Simulation summary

LaCI, neutral missing La atom (v_La) in a sheet, 24 atoms per supercell, pure elements as reference by PBEsol → formation enthalpy 4.8 eV